Calculated properties

We ran DFT (PBEsol) on InGaAl2S6 (Pm, no. 6) and found that its avg. distance from S to its 2 NNs is 2.313 Å. When SiSeS (Ima2) is calculated with PBE+D3(BJ), the avg. distance from S to its 2 NNs is 2.150 Å. When Si2SeS3 (C2, no. 5) is calculated with DFT (PBE), the avg. distance from S to its 2 NNs is 2.157 Å and the avg. distance from Se to its 2 NNs is 2.300 Å.